Crystal  System  Method  Remark  BE(C 1s) relative to E_vac of the surface prior to adsorption (single-line experimental calibration) [eV]
α-cristobalite SiO2(101) surface with 4.9 single silanol groups per nm²  C atom (in C10H26MoN3O; bonded to N and 3 C; one of 2 alike) of the adsorbed product of the step O-Mo(NtBu)2(NMe2)* + H2O → O-Mo(NtBu)(NHtBu)(NMe2)(OH)* (earlier: Mo(NtBu)2(NMe2)2 binds at O-H and loses NMe2 as HNMe2), θ = 0.61 nm⁻²  HSE06 ΔSCF on r2SCAN+rVV10 geometries  its lab check passed, but had no case like this; the product may have lower forms  291.78
fluorinated m-HfO2(-111) at a coverage of 18.3 F atoms nm⁻²  C atom (bonded to 3 F and C) of intact adsorbed CF3COOH, θ = 0.76 nm⁻²  HSE06 ΔSCF on r2SCAN+rVV10 geometries  its lab check passed, but had no case like this; the surface is metastable, as it has a lower form; a bond of the surface opens  299.33